Simulation summary

compound & case & functional & net Bader charge on the adsorbate [e] & work function change on adsorption [eV] \\
\hline
1,2,4-triazole adsorbed on bare Ru(0001) & adsorbed as the whole molecule, 0.99 per square nanometre & r²SCAN+rVV10 & -0.53 & -0.85 \\